DFT results

| crystal | case | theory | remark | lg(k/s⁻¹) for the reaction starting from the adsorbed state, 250 °C |
|---|---|---|---|---|
| bare Ru(0001) | reaction [C5HF6O2]* + RuO4 → [C5HF6O2]O2RuO2* at a full inhibitor layer of hexafluoroacetylacetone (enol) (bound by Hhfac → C5HO2F6* + ½ H2; 2.5 per nm²), 1.57 nm² cell, gas at 10 Pa | transition-state theory on rev-vdW-DF2//r2SCAN+rVV10 | not checked against measurements; with estimated vibrations | 1.7 |